[PBEsol] Mg4Pt2GaGe, film, in (11-20) orientation,, thickness ≈ 11 Å, indices referred to the ordered cell, Cd substituted for the outermost Mg (remark: doubtful): density of states within about 0.2 eV of the Fermi level = 0.383 states/eV per atom
[PBEsol] V2Se3 (space group Cm), (010) surface, 10.3 Å film: density of states within about 0.2 eV of the Fermi level = 0.520 states/eV per atom, spin polarisation near the Fermi level = 34.36 %, largest spin moment on one atom = 1.218 μB
[r2SCAN+D3(BJ)] Nb2Cu3Al (space group P63/mmc), (10-10) surface, 12.8 Å film: density of states within about 0.2 eV of the Fermi level = 0.741 states/eV per atom, largest spin moment on one atom = 0.508 μB
[r²SCAN] Mg5La6Ag (space group Cmmm), (010) surface, 16.5 Å film: density of states within about 0.2 eV of the Fermi level = 1.195 states/eV per atom
[r²SCAN] Y2NiAs2 (space group P6_3/mmc): density of states within about 0.2 eV of the Fermi level = 0.244 states/eV per atom
[HSE06] CaGa4 (space group C2/m): density of states within about 0.2 eV of the Fermi level = 0.133 states/eV per atom
[BEEF-vdW] Ti4CuGaN2 (space group P-6m2), (11-20) slab, 7.4-Å-thick slab: density of states within about 0.2 eV of the Fermi level = 0.693 states/eV per atom
[optB88-vdW] La2RuPd (space group Fm-3m), (1 1 0) slab, 12.6-Å-thick slab: density of states within about 0.2 eV of the Fermi level = 0.792 states/eV per atom
[rev-vdW-DF2] TaRhP (space group Pnma), (0 1 0) slab, 3.7-Å-thick slab: density of states within about 0.2 eV of the Fermi level = 0.634 states/eV per atom
[r2SCAN+rVV10] V3Cr5 (space group P4/mmm), (1 1 0) slab, 10.1-Å-thick slab: density of states within about 0.2 eV of the Fermi level = 0.845 states/eV per atom
[PBEsol] Au2CuSn4 (space group C2/m), (1 1 0) slab, 3.9-Å-thick slab (remark: doubtful): density of states within about 0.2 eV of the Fermi level = 0.540 states/eV per atom
[HSE06] Mg3Au2Ag2 (space group R-3m): density of states within about 0.2 eV of the Fermi level = 0.252 states/eV per atom